First-principles data

Crystal	System	Functional	Remark	Nuclear quadrupole coupling constant C_Q of ⁷¹Ga [MHz]	EFG asymmetry parameter η
low-density non-crystalline InGaZnO4 (mass density 5.53 g/cm³)	Ga atom (neighbours O at 1.83, 1.93, 2.10 and 2.13 Å; H at 1.63 Å; nearest metal Zn at 2.79 Å; 1.63 Å from the defect) at an O vacancy holding two H (charge 0; as two H on metals; the missing O was bonded to 2 In, 1 Ga and 1 Zn; nearest metals Ga at 1.7 Å, Zn at 2.1 Å, In at 2.5 Å, In at 2.8 Å and Ga at 2.9 Å)	LAK on r2SCAN geometries	such values missed their lab check; a learned potential made the glass	24.7	0.35